DFT results

rev-vdW-DF2 gives ordered SnSe1.25Te0.75 [P3m1] a DOS near EF (about ±0.4 eV) of 0.532 states/eV per atom.
MACE-MPA-0+D3(BJ) (machine-learned potential) gives ordered GaSe0.5S0.5 [R3m] (R3m atomic arrangement with 33% mixed pairs) an energy per atom referenced to the P2/m atomic arrangement of 9.761 meV/atom.
DFT (r2SCAN) gives ordered Pt2CuIn0.5Ga0.5 [P4/mmm] a DOS near EF (about ±0.4 eV) of 0.278 states/eV per atom.
MACE-MPA-0 (machine-learned potential) predicts that C1 Si1 Ta3 [Cmcm] has a shear modulus (VRH average) of 112.2 GPa, a VRH-averaged elastic modulus E of 296.6 GPa, an isotropic Poisson ratio (VRH) of 0.322, a polycrystalline longitudinal elastic wave velocity vl of 5.601 km s⁻¹, a polycrystalline transverse sound velocity of 2.871 km s⁻¹ and a ΘD (elastic) of 395.1 K.
PET-OMat-S (machine-learned potential) gives C1 Ge1 Ru2 Tb1 [Cmcm] a minimum optical phonon frequency ω_min at the Γ point (imaginary modes negative) of 90.17 cm-1.
DD-r²SCANH gives carbonyl sulphide (COS) [R3m] (ε_biax = +1% in the (10-10) plane) a computed smallest valence-to-conduction band gap at the same k-point of 8.863 eV.
hybrid DFT (HSE06) predicts that Ag9Al5In [R3] has a volume of 19 Å³/atom.
DFT (r2SCAN) gives Cu2 Hf1 Rh4 Si1 [P4/mmm] a bulk modulus K of 223 GPa.
DFT-PBEsol predicts that Ag1 Au1 K2 P2 Rb2 [Pm] (ε_biax = +0.75% in the (010) plane) has a volume of 29 Å³/atom.
rVV10 predicts that I2 Se1 Sr2 [R-3m] has an elastic tensor component C33 of 30.18 GPa, an elastic tensor component C44 of 9.75 GPa and an isotropic Poisson ratio (VRH) of 0.274.
rev-vdW-DF2 predicts that germanium carbide (GeC) [P6_3/mmc] (-3.6% axial strain in the [0001] direction) (remark: without LO-TO splitting) has an ω_max(Γ) of 843 cm-1.
DFT-PBEsol predicts that Al1 Au5 [P4/mmm] (ε_biax = +1.6% in the (001) plane) (remark: doubtful) has an energy difference ΔE with respect to the unstrained lattice of 4.082 meV/atom.
r²SCAN+D3(BJ) gives ordered NbMo0.5W0.5Se4 [Pm] (ε_biax = +1% in the (001) plane) a length of lattice vector a of 5.919 Å, a lattice parameter b of 3.417 Å, a cell length c of 12.87 Å, a density ρ of 7.085 g cm⁻³, an average nearest-neighbor distance of 2.564 Å and a min. W–1NN distance of 2.544 Å.
r²SCAN0 predicts that C4H6O2Se2 [P-1] (lattice fixed to that of C4H6O2S2) has a computed smallest valence-to-conduction band gap at the same k-point of 3.728 eV.
DFT (r2SCAN) predicts that As1 Mn1 Mo1 [P-43m] has a volume of 15 Å³/atom.
PET-OMat-S (machine-learned potential) predicts that ordered HgIn0.5Al0.5Cl2 [Cm] (remark: doubtful: it relaxed to a cell whose proportions differ from the given one's by over 8%) has a volume of 37 Å³/atom.
DFT-PBEsol gives Mo2 Sb3 [R-3c] a length of lattice vector a of 6.241 Å, a cell length c of 19.85 Å, a density ρ of 8.290 g cm⁻³ and an average nearest-neighbor distance of 2.660 Å.
RPA@r²SCAN gives Bi1 In2 Se1 [R-3m] (remark: doubtful: it includes the strain energy of another functional's geometry) an energy per atom referenced to the C2/m atomic arrangement of 34.45 meV/atom.
WC gives Cl6 Hg1 Na2 Sn1 [R3] an orientationally averaged effective hole mass (harmonic average) of 1.195 m_e.
DFT (r2SCAN) gives Ru1 V2 [I4/mmm] a ΘD (elastic) of 511.5 K.
vdW-DF2 predicts that Yb4As2O [I4/mmm] has an E_f of -1.9 eV per atom.
DFT (r2SCAN) gives ordered LaNiSn0.5Si0.5C [P4mm] a DOS near EF (about ±0.2 eV) of 0.443 states/eV per atom, a shear modulus (VRH average) of 49.09 GPa, a VRH-averaged elastic modulus E of 128.8 GPa, an elastic tensor component C11 of 169.3 GPa, an elastic tensor component C12 of 82.37 GPa and an elastic tensor component C13 of 85.04 GPa.
DFT (r2SCAN) gives Mo1 Pd7 [I4/mmm] (ε_biax = -2.25% in the (100) plane) a cell length c of 15.16 Å, a density ρ of 11.94 g cm⁻³, an average nearest-neighbor distance of 2.670 Å, a min. Pd–1NN distance of 2.648 Å, a first-shell Pd bond distance (max.) of 2.815 Å and a lattice strain perpendicular to the (100) planes of 2.715 %.
hybrid DFT (HSE06) predicts that Cd5 Mg2 Te7 [R3m] (+2.25% equibiaxial strain in (0001), other strain components zero) has a computed band gap of 1.7 eV.
rVV10 predicts that C12H16NiO2Se8 [P-1] has a density ρ of 2.818 g cm⁻³, an average nearest-neighbor distance of 1.343 Å, a length of lattice vector a of 8.073 Å, a lattice parameter b of 8.500 Å, a cell length c of 8.575 Å and a first-shell ⟨d⟩ at the Se site of 1.946 Å.
r²SCAN+D3(BJ) predicts that HfZrVTe6 [Cm] (spins alternating (010) planes) has a DOS near EF (about ±0.4 eV) of 0.410 states/eV per atom and a largest on-site spin moment of 1.936 Bohr magnetons.
hybrid DFT (HSE06) gives lithium niobite (LiNbO2) (-1.5% axial strain in the [1-100] direction) a computed smallest valence-to-conduction band gap at the same k-point of 2.356 eV, an orientationally averaged effective hole mass (harmonic average) of 0.642 m_e, an energy difference ΔE with respect to the unstrained lattice of 3.150 meV/atom and a uniaxial stress σ (positive in tension) of -6.783 GPa.
MACE-MPA-0 (machine-learned potential) gives Cs1 In1 S2 [R-3m] a shear modulus (VRH average) of 19.74 GPa, a VRH-averaged elastic modulus E of 51.46 GPa, an elastic tensor component C11 of 67.02 GPa, an elastic tensor component C12 of 34.58 GPa, an elastic tensor component C13 of 24.75 GPa and an elastic tensor component C33 of 91.80 GPa.
r²SCAN+SOC predicts that C2 Hf3 Mo2 N3 [R3m] (at 5 gigapascals) has a DOS near EF (about ±0.2 eV) of 0.354 states/eV per atom.
MEAM (force field) predicts that Co2 Mn1 Ni9 [I4/mmm] (I4/mmm atomic arrangement with 67% mixed pairs) has a bulk modulus K of 189 GPa.
DFT (r2SCAN) predicts that BaCu2O3 [Cmmm] has a DOS near EF (about ±0.2 eV) of 0.287 states/eV per atom.
PET-OMat-S (machine-learned potential) predicts that Ag4 Sc5 Si1 [P4/mmm] has a shear modulus (VRH average) of 13.35 GPa, a VRH-averaged elastic modulus E of 37.95 GPa, an elastic tensor component C11 of 83.56 GPa, an elastic tensor component C12 of 81.40 GPa, an elastic tensor component C13 of 74.04 GPa and an elastic tensor component C33 of 94.72 GPa.